Simulation summary

formula, space group, system, method, remark, result
ScGaS3, P3m1, at 1 GPa, HSEsol, -, calculated band gap 2.34 eV
GeBiInSe4, -, 2D form, PBEsol, doubtful, ionization energy 5.83 eV